Within a calculation of effective masses (r²SCAN on HSE06's structure, without spin-orbit coupling), CaHfN₂ in P4/nmm, no. 129 is found to have a maximum eigenvalue of the hole effective-mass tensor of 1.95 m₀, a vertical energy spacing from the valence band edge to the next band below of 0.00 eV, a minimum interband spacing to the next-higher band over near-edge electron states of 0.19 eV and a closest approach in energy of the top valence band to the next lower band around the VBM of 0.00 eV.

AgCuNa₄Sb₂ in C2/m, no. 12 was studied in r²SCAN+rVV10, where its maximum eigenvalue of the hole effective-mass tensor equals 1.22 m₀, its vertical energy spacing from the valence band edge to the next band below equals 0.50 eV, its minimum interband spacing to the next-higher band over near-edge electron states equals 0.09 eV, its closest approach in energy of the top valence band to the next lower band around the VBM equals 0.19 eV, its average effective mass of the heavier carrier equals 0.56 m₀ and its contrast in directionality between electrons and holes equals 10.2.

K2Sn2O3 in R-3m was studied in r2SCAN, where its maximum eigenvalue of the hole effective-mass tensor equals 19.06 m₀, its density of states effective mass of holes m_dh equals 16.42 m₀, its vertical energy spacing from the valence band edge to the next band below equals 0.58 eV and its closest approach in energy of the top valence band to the next lower band around the VBM equals 0.43 eV.

Within r²SCAN+rVV10, β-BiI in C2/m, no. 12 is found to have a maximum eigenvalue of the hole effective-mass tensor of 0.72 m₀, a vertical energy spacing from the valence band edge to the next band below of 0.47 eV, a minimum interband spacing to the next-higher band over near-edge electron states of 0.21 eV, a closest approach in energy of the top valence band to the next lower band around the VBM of 0.36 eV and an average effective mass of the heavier carrier of 0.50 m₀.

Within r²SCAN+rVV10, Ca₃GeSe₄ in Pmn2₁, no. 31 is found to have a maximum eigenvalue of the hole effective-mass tensor of 0.30 m₀, a vertical energy spacing from the valence band edge to the next band below of 0.93 eV, a minimum interband spacing to the next-higher band over near-edge electron states of 0.15 eV, a closest approach in energy of the top valence band to the next lower band around the VBM of 0.80 eV, a magnitude of the exchange splitting of the conduction band edge of 0.00 eV and an energy separation between the VBM and the opposite-spin valence band edge of 0.00 eV.

MgMn₃S₄ in Pm3̄m, no. 221 was studied in r2SCAN, where its maximum eigenvalue of the hole effective-mass tensor equals 0.55 m₀, its vertical energy spacing from the valence band edge to the next band below equals 0.00 eV, its minimum interband spacing to the next-higher band over near-edge electron states equals 0.00 eV and its closest approach in energy of the top valence band to the next lower band around the VBM equals 0.00 eV.

SiPCl in P-3m1 was studied in r²SCAN+rVV10, where its maximum eigenvalue of the hole effective-mass tensor equals 3.51 m₀, its vertical energy spacing from the valence band edge to the next band below equals 0.00 eV, its minimum interband spacing to the next-higher band over near-edge electron states equals 0.07 eV, its closest approach in energy of the top valence band to the next lower band around the VBM equals 0.00 eV and its limited electron density-of-states effective mass equals 1.69 m₀.

Within r²SCAN+rVV10, PtI2 in Pnma is found to have a maximum eigenvalue of the hole effective-mass tensor of 1.72 m₀, a density of states effective mass of holes m_dh of 2.37 m₀, a vertical energy spacing from the valence band edge to the next band below of 0.00 eV, a closest approach in energy of the top valence band to the next lower band around the VBM of 0.00 eV and a limited electron density-of-states effective mass of 3.00 m₀.

Hg₂MoO₄ in Cmcm, no. 63 was studied in r2SCAN, where its maximum eigenvalue of the hole effective-mass tensor equals 2.13 m₀, its vertical energy spacing from the valence band edge to the next band below equals 0.72 eV, its minimum interband spacing to the next-higher band over near-edge electron states equals 0.80 eV, its closest approach in energy of the top valence band to the next lower band around the VBM equals 0.57 eV, its magnitude of the exchange splitting of the conduction band edge equals 0.00 eV and its energy separation between the VBM and the opposite-spin valence band edge equals 0.00 eV.

Within r2SCAN, NbO₃Tl in C2/c, no. 15 is found to have a maximum eigenvalue of the hole effective-mass tensor of 1.52 m₀, a vertical energy spacing from the valence band edge to the next band below of 0.03 eV, a minimum interband spacing to the next-higher band over near-edge electron states of 0.48 eV, a closest approach in energy of the top valence band to the next lower band around the VBM of 0.00 eV, a magnitude of the exchange splitting of the conduction band edge of 0.00 eV and an energy separation between the VBM and the opposite-spin valence band edge of 0.00 eV.

Ge₃MnTe₄ in P3m1, no. 156 was studied in r²SCAN+rVV10, where its maximum eigenvalue of the hole effective-mass tensor equals 0.78 m₀, its vertical energy spacing from the valence band edge to the next band below equals 0.34 eV, its minimum interband spacing to the next-higher band over near-edge electron states equals 0.00 eV and its closest approach in energy of the top valence band to the next lower band around the VBM equals 0.11 eV.

Within r²SCAN+rVV10, IIn₃Te₄ in Cm, no. 8 is found to have a maximum eigenvalue of the hole effective-mass tensor of 10.04 m₀, a vertical energy spacing from the valence band edge to the next band below of 1.20 eV, a minimum interband spacing to the next-higher band over near-edge electron states of 0.60 eV and a closest approach in energy of the top valence band to the next lower band around the VBM of 0.65 eV.

AlReSi in C2/m, no. 12 was studied in r²SCAN+rVV10, where its maximum eigenvalue of the hole effective-mass tensor equals 15.9 m₀, its vertical energy spacing from the valence band edge to the next band below equals 0.95 eV, its minimum interband spacing to the next-higher band over near-edge electron states equals 1.32 eV, its closest approach in energy of the top valence band to the next lower band around the VBM equals 0.80 eV, its average effective mass of the heavier carrier equals 0.46 m₀ and its contrast in directionality between electrons and holes equals 32.8.

KLaSiSe4 in P21 was studied in r²SCAN+rVV10, where its maximum eigenvalue of the hole effective-mass tensor equals 24.24 m₀, its vertical energy spacing from the valence band edge to the next band below equals 0.35 eV, its minimum interband spacing to the next-higher band over near-edge electron states equals 0.30 eV and its closest approach in energy of the top valence band to the next lower band around the VBM equals 0.15 eV.

Cl₂NbO₄Sb in Pm, no. 6 was studied in r²SCAN+rVV10 (remark: or more), where its maximum eigenvalue of the hole effective-mass tensor equals 50 m₀.

BaCd₂Sb₂ in P3̄m1, no. 164 was studied in r²SCAN+rVV10, where its maximum eigenvalue of the hole effective-mass tensor equals 0.46 m₀, its vertical energy spacing from the valence band edge to the next band below equals 0.00 eV, its minimum interband spacing to the next-higher band over near-edge electron states equals 0.76 eV, its closest approach in energy of the top valence band to the next lower band around the VBM equals 0.00 eV, its average effective mass of the heavier carrier equals 0.29 m₀ and its contrast in directionality between electrons and holes equals 5.3.

BrILu₂O₂ in R3̄m, no. 166 was studied in r2SCAN (remark: or more), where its maximum eigenvalue of the hole effective-mass tensor equals 50 m₀.

AlSiTe3 in P-31m was studied in r2SCAN, where its maximum eigenvalue of the hole effective-mass tensor equals 1.34 m₀, its vertical energy spacing from the valence band edge to the next band below equals 0.14 eV, its minimum interband spacing to the next-higher band over near-edge electron states equals 0.00 eV, its closest approach in energy of the top valence band to the next lower band around the VBM equals 0.00 eV and its r2SCAN mean in-plane electron effective mass m_e* equals 0.40 m₀.

Within r²SCAN+rVV10, Cl₄Rb₂Se in P4/mmm, no. 123 is found to have a maximum eigenvalue of the hole effective-mass tensor of 44.41 m₀, a vertical energy spacing from the valence band edge to the next band below of 1.47 eV, a minimum interband spacing to the next-higher band over near-edge electron states of 0.71 eV, a closest approach in energy of the top valence band to the next lower band around the VBM of 1.37 eV, a magnitude of the exchange splitting of the conduction band edge of 0.00 eV and an energy separation between the VBM and the opposite-spin valence band edge of 0.00 eV.

Ta2NbN3S3 in Pmmn was studied in r2SCAN, where its maximum eigenvalue of the hole effective-mass tensor equals 3.44 m₀, its vertical energy spacing from the valence band edge to the next band below equals 0.48 eV, its minimum interband spacing to the next-higher band over near-edge electron states equals 0.03 eV, its closest approach in energy of the top valence band to the next lower band around the VBM equals 0.38 eV, its magnitude of the exchange splitting of the conduction band edge equals 0.00 eV and its energy separation between the VBM and the opposite-spin valence band edge equals 0.00 eV.

NaScTe₃Zn in Cmcm, no. 63 was studied in r²SCAN+rVV10, where its maximum eigenvalue of the hole effective-mass tensor equals 4.61 m₀, its vertical energy spacing from the valence band edge to the next band below equals 0.02 eV, its minimum interband spacing to the next-higher band over near-edge electron states equals 0.02 eV and its closest approach in energy of the top valence band to the next lower band around the VBM equals 0.00 eV.

Within r²SCAN+rVV10, HISi₂ in P3m1, no. 156 is found to have a maximum eigenvalue of the hole effective-mass tensor of 3.79 m₀, a vertical energy spacing from the valence band edge to the next band below of 0.00 eV, a minimum interband spacing to the next-higher band over near-edge electron states of 0.59 eV, a closest approach in energy of the top valence band to the next lower band around the VBM of 0.00 eV, a magnitude of the exchange splitting of the conduction band edge of 0.00 eV and an energy separation between the VBM and the opposite-spin valence band edge of 0.00 eV.

AsLiTe₂ in Fd3̄m, no. 227 was studied in r2SCAN, where its maximum eigenvalue of the hole effective-mass tensor equals 0.37 m₀, its vertical energy spacing from the valence band edge to the next band below equals 0.62 eV, its minimum interband spacing to the next-higher band over near-edge electron states equals 0.06 eV, its closest approach in energy of the top valence band to the next lower band around the VBM equals 0.00 eV, its magnitude of the exchange splitting of the conduction band edge equals 0.00 eV and its energy separation between the VBM and the opposite-spin valence band edge equals 0.00 eV.

Within r²SCAN+rVV10, Cs₂MnTe₂ in Ibam, no. 72 (remark: or more) is found to have a maximum eigenvalue of the hole effective-mass tensor of 50 m₀.

Within r²SCAN+rVV10, HfS₃Tl₂ in P2₁/m, no. 11 is found to have a maximum eigenvalue of the hole effective-mass tensor of 1.30 m₀, a vertical energy spacing from the valence band edge to the next band below of 0.57 eV, a minimum interband spacing to the next-higher band over near-edge electron states of 0.00 eV and a closest approach in energy of the top valence band to the next lower band around the VBM of 0.45 eV.

GaInS₃ in Cmc2₁, no. 36 was studied in r²SCAN+rVV10, where its maximum eigenvalue of the hole effective-mass tensor equals 2.56 m₀, its vertical energy spacing from the valence band edge to the next band below equals 0.51 eV, its minimum interband spacing to the next-higher band over near-edge electron states equals 0.52 eV and its closest approach in energy of the top valence band to the next lower band around the VBM equals 0.02 eV.

Ag₂GeSe₄Sr in I222, no. 23 was studied in r²SCAN+rVV10, where its maximum eigenvalue of the hole effective-mass tensor equals 0.73 m₀, its vertical energy spacing from the valence band edge to the next band below equals 1.88 eV, its minimum interband spacing to the next-higher band over near-edge electron states equals 1.50 eV, its closest approach in energy of the top valence band to the next lower band around the VBM equals 1.77 eV and its heaviest directional mass among electrons and holes equals 0.73 m₀.

O₄Ra₂Sn in I4/mmm, no. 139 was studied in r2SCAN, where its maximum eigenvalue of the hole effective-mass tensor equals 2.02 m₀, its vertical energy spacing from the valence band edge to the next band below equals 0.78 eV, its minimum interband spacing to the next-higher band over near-edge electron states equals 1.48 eV, its closest approach in energy of the top valence band to the next lower band around the VBM equals 0.36 eV, its magnitude of the exchange splitting of the conduction band edge equals 0.00 eV and its energy separation between the VBM and the opposite-spin valence band edge equals 0.00 eV.

LuGaSiO5 in Pbam was studied in r2SCAN, where its maximum eigenvalue of the hole effective-mass tensor equals 4.40 m₀, its vertical energy spacing from the valence band edge to the next band below equals 0.15 eV, its minimum interband spacing to the next-higher band over near-edge electron states equals 0.64 eV, its closest approach in energy of the top valence band to the next lower band around the VBM equals 0.00 eV, its magnitude of the exchange splitting of the conduction band edge equals 0.00 eV and its energy separation between the VBM and the opposite-spin valence band edge equals 0.00 eV.

Bi2IBr in C2/m was studied in r²SCAN+rVV10, where its maximum eigenvalue of the hole effective-mass tensor equals 4.16 m₀, its vertical energy spacing from the valence band edge to the next band below equals 0.41 eV, its minimum interband spacing to the next-higher band over near-edge electron states equals 0.43 eV, its closest approach in energy of the top valence band to the next lower band around the VBM equals 0.31 eV and its average effective mass of the heavier carrier equals 0.65 m₀.

Within r2SCAN, HgMnS2 in P-4m2 is found to have a maximum eigenvalue of the hole effective-mass tensor of 3.22 m₀, a vertical energy spacing from the valence band edge to the next band below of 0.23 eV, a minimum interband spacing to the next-higher band over near-edge electron states of 1.60 eV and a closest approach in energy of the top valence band to the next lower band around the VBM of 0.07 eV.

Hg2WO4 in C2/c was studied in r²SCAN+rVV10, where its maximum eigenvalue of the hole effective-mass tensor equals 1.17 m₀, its vertical energy spacing from the valence band edge to the next band below equals 1.00 eV, its minimum interband spacing to the next-higher band over near-edge electron states equals 0.04 eV and its closest approach in energy of the top valence band to the next lower band around the VBM equals 0.79 eV.